Simulation summary

[PBEsol ΔSCF on r2SCAN+rVV10 geometries] clean Cu(100), Si atom (in Cl5Si2; bonded to 2 Cl and Si, and to 2 Cu of the surface) of reacted Si2Cl6 (split into Cl5Si2 (on Cu) and Cl (on Cu)), 0.99 nm⁻² coverage (remark: not checked against measurements; other products may be lower): Si 2p3/2 binding energy shift with respect to Si bound to 3 Cl and another Si in gaseous Si2Cl6 (adsorbate-free surface's work function added) = -3.38 eV
[r2SCAN+rVV10] (Ba,Ta)-codoped Hf0.5Zr0.5O2 in the non-polar Pbcn phase, with Ba on 6.25% and Ta on 12.5% of cation sites, σ = 0, single SQS configuration, Hf13Zr13Ta4Ba2O64 (remark: not checked against measurements): shortest lattice parameter of the pseudocubic cell = 4.963 Å, middle pseudocubic lattice parameter = 5.236 Å, longest pseudocubic axis = 5.662 Å
[DD-PBE0 on HSE06 geometries] alpha-alumina (space group R-3c, No. 167), germanium–germanium complex (Ge_Al–Ge_Al), charge +1, spin 1/2, about C3 symmetry, nucleus: Ge with 6 O at 1.87 to 1.94 Å, part of the defect, 2.84 Å from the atom with the most spin (remark: this charge is never the stable one; the isotropic part lacks core polarization): isotropic ⁷³Ge hyperfine constant = 0.12 MHz, uniaxial part (A∥ − A_iso)/2 of the Ge-73 hyperfine tensor = -0.13 MHz
[HSE06] bixbyite In2O3 (space group Ia-3), Mg on In's site next to N on O's site, charge +2, spin 1, on the In site with 6 O at a mean 2.19 Å, about C1 symmetry, nucleus: O with 4 In at 2.16 to 2.23 Å, 2.84 Å from the atom with the most spin: a_iso(¹⁷O) = -4.31 MHz, uniaxial hyperfine constant b of the oxygen-17 nucleus (A∥ = a + 2b) = -1.88 MHz, e²qQ/h for ¹⁷O = -1.05 MHz, quadrupolar asymmetry parameter η_Q = 0.44, local spin population from Voronoi analysis = 0.030 electrons, local s-channel spin population (PAW-sphere projection) = 0.001 electrons
[r2SCAN] N diffusion along the coincidence interface of W(001) with TiN(001), commensurate 8:9 interface supercell, rotated 45°, TiN strained -0.2%/-0.2% (remark: this method missed its lab check; an idealized interface; metastable, as the host can rebuild around the defect): energy of substitutional N relative to the lowest-energy N configuration there = 1.00 eV
[RPBE + harmonic transition-state theory on rescaled r2SCAN geometries and vibrations] hexagonal Ta2AlC (space group P63/mmc, No. 194), interstitial chlorine diffusion, transport along [001], the axis of lowest mobility (remark: not checked against measurements): log₁₀ D (D in m²/s) at 100 °C = -85.1, log₁₀ D (D in m²/s) at 400 °C = -49.7, log₁₀ D (D in m²/s) at 800 °C = -33.3, diffusion activation energy Q (from the slope of the Arrhenius plot at 400 °C) = 5.88 eV, base-10 logarithm of the Arrhenius prefactor for diffusion in m²/s at 400 °C = -5.7
[r2SCAN+rVV10] (Mg,Nb)-codoped HfO2 in the non-polar Pbcn phase, with Mg on 6.25% and Nb on 12.5% of cation sites, σ = 0, single SQS configuration, Hf26Nb4Mg2O64: effective coordination number (ECN) of Nb = 5.5, average first-shell bond length of Nb = 1.979 Å, effective coordination number (ECN) of Hf = 5.7, average first-shell bond length of Hf = 2.076 Å, effective coordination number (ECN) of Mg = 5.8, average first-shell bond length of Mg = 2.103 Å
[RPBE//rev-vdW-DF2] MoCpN(CO) adsorbed on Mo(110) precovered with 10.7 O per nm², 1.12 nm² cell (remark: the same calculation in rev-vdW-DF2 missed its lab check on clean surfaces; the layer rearranges into a higher form than its reference, and a lower one may exist; the layer has a lower arrangement that the search missed): formation energy (reference states: Mo(s), CH4(g), H2O(g), NH3(g), H2(g)) = 7.33 eV, adsorption energy difference from the bare surface (positive if weaker) = 1.59 eV
[HSE06 on r2SCAN geometries] a-InGaZnO (In:Ga:Zn = 2:3:1), O atom (bonded to 1 In, 2 Ga and 1 Zn; 3.98 Å from the defect) at an O vacancy (charge +2; the missing O was bonded to 4 In; nearest metals In at 2.0 Å, In at 2.3 Å, In at 2.3 Å, In at 2.4 Å and Ga at 3.8 Å) (remark: such values missed their lab check; a learned potential made the glass; includes a lasting rearrangement of the glass): electric quadrupole coupling constant C_Q of the O-17 nucleus = 3.41 MHz
[RPBE ΔSCF on r2SCAN+rVV10 geometries] bare Ru(0001), surface Ru atom (bonded to H and 9 Ru; level with the adsorbate-free surface's top heavy atom) beside intact adsorbed 2,2,6,6-tetramethyl-3,5-heptanedione (enol), coverage 0.63 per nm² (remark: its lab check passed, but had no case like this): binding energy of the Ru 3d5/2 photoemission line (zero at the Fermi level, calibrated using one measured line) = 279.63 eV, Ru 3d5/2 CLS relative to the substrate component = -0.37 eV
[B3LYP-D4/C-PCM with 12 explicit outer waters] [MoO(C2H3O2)(OH)2(H2O)2] in water, octahedral, doublet, ligand bound by 1 carboxyl O; ligand, in any protonation state: acetate: average Mo–O(carboxyl) bond length = 2.092 Å, mean bond length ⟨Mo–O_oxo⟩ = 1.687 Å, mean Mo–OH bond distance = 1.956 Å, mean Mo–O(water) bond distance = 2.212 Å, number of hydrogen bonds donated to outer-sphere water molecules = 5, no. of H-bonds accepted from outer H₂O = 4
[vdW-DF2] CoCp(CO)2 on the adsorbate-free Pt(111) surface, undissociated, 0.94 molecules/nm²: shortest bond from adsorbate C to surface Pt = 2.04 Å
[r2SCAN on r2SCAN+rVV10 geometries] uncovered, distorted (100) face of TaN in its cubic phase, N atom (bonded to 2 C and Zr) of intact adsorbed Zr(NEtMe)4, 0.65 nm⁻² coverage (remark: the thin slab distorts; the surface is metastable, as it has a lower form): Bader charge on N in the ground state = -1.30 e
[RPBE on r2SCAN geometries] tetragonal Nb4N3 (space group I4/mmm, No. 139), Sn solute, rich limits from the elemental reference phases or the onset of spontaneous vacancy formation, neglecting secondary compound phases (remark: the same calculation in r2SCAN missed its lab check; this route is in doubt): equilibrium activation energy for diffusion by the Nb vacancy mechanism, relative to its most stable site (Nb-rich limit) = 4.20 eV, equilibrium activation energy Q for diffusion via Nb vacancies in the N-rich limit, measured from its lowest-energy site = 2.83 eV
[PW6B95-D3(BJ)//ωB97X-D3(BJ)] gas-phase ligand-exchange reaction CoCl2 + AlH(CH3)2 → CoHCl + Al(CH3)2Cl (remark: not checked against measurements): reaction enthalpy ΔH_r (298 K) = -15.2 kJ mol⁻¹
[PBE0-D3(BJ)/SMD//B3LYP-D4] aqueous HF cleaving the Si-Si bond of SiH(NH2)2-SiH3 (silicon-rich nitride, cluster model), 1 M etchant, 3 more waters treated explicitly, associative channel (remark: this method missed its lab check): Gibbs energy of the fourth transition state relative to the separated reactants (Si-Si breaks, 25 °C) = -13.1 kJ/mol, fourth-intermediate Gibbs energy measured from the separated reactants, with the bond broken and a new group on the center, 25 °C = -41.7 kJ mol⁻¹, free energy of the fifth transition state (hydrogen transfer) with respect to the isolated reactants at 25 °C = -39.9 kJ mol⁻¹, Gibbs free energy change from the separated reactants to the product complex at 25 °C = -152.3 kJ mol⁻¹
[rev-vdW-DF2//r2SCAN+rVV10] initially bare MgO(100) after replacing 2.8 O per nm² with S, reaction O(surface) + H2S(g) → S(surface) + H2O(g), surface area of 1.41 nm² per cell (remark: not checked against measurements): mean reaction energy between zero coverage and this coverage = 0.44 eV, incremental reaction energy, averaged from 0.7 per nm² up to this coverage = 0.49 eV
[ωB97M-V/SMD//B3LYP-D4 with no outer waters] [Sn(OH)4(H2O)2](aq) + C10H16N2O8 ⇌ [Sn(C10H12N2O8)(H2O)2](aq) + 4 H2O, ligand, in any protonation state: ethylenediaminetetraacetate (remark: not checked against measurements, and ωB97M-V/SMD's mean absolute error on binding constants is 9.3 log units): logarithm of the equilibrium constant (log_10 K) at 25 °C = 24.3, standard Gibbs free energy change for the reaction at 25 °C = -138.6 kJ mol⁻¹
[rev-vdW-DF2] adsorbate-free GaN(10-10), ordered monolayer of the thiol C12H23F3S (R-SH → RS* + H*, R = 12,12,12-trifluorododecyl, H* on a surface anion), 2.43 molecules/nm², 2 per cell (remark: this kind of calculation missed its lab check; such changes were mostly too negative): WF shift vs. uncoated substrate (flat-band vacuum-level step) = -0.60 eV
[harmonic transition-state theory on rev-vdW-DF2] the reaction Al(C2H5)3* → Al(C2H5)2* + C2H5* on Al-terminated Al3Ta(110) precovered with 5.7 Br per nm², 1.4 nm² cell (remark: this method missed its lab check on clean surfaces' barriers; an adsorbed state may be short-lived; the barrier may be far too high, as the path may not begin at the reactant's lowest pose; the layer rearranges into a higher form than its reference, and a lower one may exist; only an estimate, as no saddle converged; may be too fast, as any rise to the separated fragments isn't counted): log10 k_fwd (s⁻¹) at 200 °C = 8.6, log10 k_fwd (s⁻¹) at 300 °C = 9.5, log10 k_fwd (s⁻¹) at 400 °C = 10.0
[ωB97X-D3(BJ)] gaseous Mo(OSi(NH2)3)Cl4: total dipole moment = 7.65 D
[HSE06 on r2SCAN geometries] amorphous In-Zn oxide (In:Zn = 5:1), O atom (bonded to 3 In and 1 Zn; 2.93 Å from the defect) at interstitial H (charge +1; as a hydroxyl; nearest metals In at 2.4 Å, In at 2.6 Å, Zn at 2.8 Å, In at 2.8 Å and In at 2.8 Å) (remark: such values missed their lab check; a learned potential made the glass): electric quadrupole coupling constant C_Q of the O-17 nucleus = -1.67 MHz
[binary-encounter-Bethe (BEB) theory on G0W0 levels//ωB97X-D3(BJ)] gaseous Ta(NtBu)F, name: (tert-butylimido)fluorotantalum (remark: not checked against measurements; spin-contaminated): total electron-impact ionization cross section at 8 eV = 0.225 Å², total electron-impact ionization cross section at 10 eV = 0.944 Å², total electron-impact ionization cross section at 12 eV = 2.00 Å², total electron-impact ionization cross section at 15 eV = 4.14 Å², total electron-impact ionization cross section at 20 eV = 8.64 Å², total electron-impact ionization cross section at 30 eV = 14.8 Å²
[r2SCAN] cubic titanium nitride (space group Fm-3m, No. 225), potassium diffusing by the vacancy mechanism, on the Ti sublattice, in a pair with one Ti vacancy (remark: not checked against measurements): impurity–vacancy binding energy (positive if attractive) = 0.01 eV
[TASK on r2SCAN geometries] 3C-SiC (space group F-43m) with 1.56% of the Si atoms replaced by B (7.6×10²⁰ cm⁻³), regularly spaced neutral dopants, constrained to the pristine r2SCAN cell, no SO coupling (remark: not checked against measurements): root-mean-square matrix element for hole scattering by dopants, multiplied by the cell volume, at wavevector transfer 0.62 Å⁻¹ and 0.14 eV from the band edge = 22 eV Å³
[RPBE] diffusion of the interstitial F along the Σ5 (310)[001] symmetric tilt grain boundary in fluorite NiSi2 (remark: not checked against measurements): segregation energy of the defect from the NiSi2 lattice interior (negative = trapped at the boundary) = -2.13 eV
[HSE06 on r2SCAN+rVV10 geometries] ZrO2:Y,Cl (P21/c monoclinic) with 6.25% cation-site Y and 3.12% anion-site Cl, σ = 0, single SQS configuration, Zr30Y2O62Cl2 (remark: not checked against measurements): top of the occupied states relative to that of the polar Pca2_1 phase, anion-aligned = 0.00 eV, E_CBM − E_CBM(polar Pca21 phase), aligned at the anions = -0.18 eV
[PBEsol on r2SCAN+rVV10 geometries] rocksalt CaO with 4 Ca replaced by Ba in a supercell of 16 formula units, stress-free P1 structure, one SQS configuration, axes of the pseudocubic cell with a ≤ b ≤ c (remark: not checked against measurements): average Born effective charge of O along the a axis = -2.50 e, mean Born charge of oxygen in the b direction = -2.45 e, mean Z*_cc(O) = -2.44 e
[PBEsol on HSE06 geometries] Si3N4 on the polar faces of GaN, interstitial H (charge -1; 4.6 Å into the GaN from the interface at the N face (000-1) of GaN; nearest its centre are H at 0.0 Å, Ga at 1.8 Å and Ga at 1.9 Å) in a stack (remark: atoms' shifts narrowly missed their lab check; one small model of the interface): Ga 2p ΔBE due to the defect (initial state, single atom, r = 1.8 Å from the defect centre) = -0.71 eV, defect-induced Ga 2p core-level binding energy shift (initial-state approximation, mean of 2 atoms at 1.9 Å from the defect centre) = -0.65 eV, defect-induced chemical shift of the nitrogen 1s binding energy (initial state, one atom, 3rd highest value among 3 environments at 2.3 Å from the defect centre) = -0.71 eV, initial-state contribution to the defect-induced N 1s binding-energy shift ΔE_B of an individual atom 2.3 Å from the defect center (algebraically 2nd highest of 3 distinct shifts at that distance) = -0.61 eV, initial-state N 1s binding-energy shift caused by the defect (mean over 2 atoms 2.3 Å from the defect's centre, the highest in value of 3 sorts there) = -0.47 eV, defect-induced N 1s core-level binding energy shift (initial-state approximation, mean of 2 atoms at 2.4 Å from the defect centre) = -0.77 eV
[PBEsol on HSE06 geometries] SiO2 on Si3N4, Si dangling bond (backed by two N and one O) with added O (charge 0; spin moment 1 μB; at the interface; nearest its centre are O at 0.8 Å, Si at 0.8 Å and N at 2.1 Å) in a stack (remark: atoms' shifts narrowly missed their lab check; one small model of the interface; a lower structure may be missing): Si 2p ΔBE due to the defect (initial state, single atom, r = 0.8 Å from the defect centre) = -0.16 eV, N 1s ΔBE due to the defect (initial state, single atom, r = 2.1 Å from the defect centre) = 0.41 eV, O 1s ΔBE due to the defect (initial state, single atom, r = 2.1 Å from the defect centre) = -0.08 eV, N 1s ΔBE due to the defect (initial state, single atom, r = 2.2 Å from the defect centre) = -0.07 eV, Si 2p ΔBE due to the defect (initial state, single atom, r = 2.7 Å from the defect centre) = 0.10 eV, O 1s ΔBE due to the defect (initial state, single atom, r = 2.8 Å from the defect centre) = -0.17 eV
[r2SCAN+rVV10] wurtzite cadmium sulfide (space group P63mc, No. 186), manganese atom occupying a cadmium lattice site: closest manganese–sulfur distance, charge state +1 = 2.34 Å, distance of the Mn atom from the lattice site, charge +1 = 0.01 Å
[DD-r2SCAN] silicon-I, indium–nickel complex (In_Si–Ni_i), energetically preferred configuration in each charge state: relaxation volume of the defect with charge 0 = 16.9 Å^3, minimum dE_f/dε over defect orientations for biaxial tensile strain in the (001) plane, charge state 0 = -155 meV/%, upper bound over defect orientations of the formation energy change per unit tensile biaxial strain in the (001) plane, defect charge 0 = -86 meV/%, strain sensitivity of the defect formation energy under [110] uniaxial tensile stress, signed minimum over orientations (q = 0) = -87 meV/%, dE_f/dε for uniaxial stress ∥ [110] (ε > 0 in tension, q = 0, max. over orientations) = 7 meV/%